Task: estimate the rVV10 result for H4 In1 S4 Tl3 [P1] (remark: doubtful: the cell and its end members may not have kept one structure).
Answer: mixing enthalpy with respect to P-1 InHS and P-1 TlHS -7.438 meV atom⁻¹